Simulation summary

With PBEsol, we obtain for Ga substituting for Al in Co2Cu2Al [R-3m] (1 in 7) (remark: doubtful: the cells may be in different spin or electronic states, so their differences needn't come from the stated change) a DOS near E_F (about ±0.4 eV) of 0.908 states/eV per atom and a net magnetic moment of the simulation cell (spin only) of 12.41 μB. Calculations on a Pt dopant on a Cu site in Cu2LaMgSi2 [No. 12] (substituted fraction x = 1/8) with optB88-vdW yield a DOS near E_F (about ±0.4 eV) of 0.356 states/eV per atom. Calculations on a Zn dopant on a Mg site (site 5 of 5) in CoMg15 [No. 187] (substituted fraction x = 1/45) with r²SCAN (remark: doubtful) yield a DOS near E_F (about ±0.4 eV) of 0.347 states/eV per atom and a net magnetic moment of the simulation cell (spin only) of 5.415 μB. Calculations on a neutral Ba vacancy in Ba2Ta5O9 [P4/mmm] (32-atom cell) with r²SCAN yield a DOS near E_F (about ±0.4 eV) of 0.176 states/eV per atom.